The etch step (*Si)GeH3 + H2O(g) → *SiH + GeH3(OH)(g) (H2O breaking the last Ge-Si back bond) on (111) surface of silicon with every outermost atom terminated by a single hydrogen atom (periodic slab with a lateral area of 1.15 nm²) was studied in HSE06-D3(BJ)//r²SCAN+rVV10 (remark: its k-points omit Γ, so the gap may be too wide), where its lowest unoccupied energy level of the slab relative to vacuum after the reaction step and removal of any gaseous product equals -3.45 eV.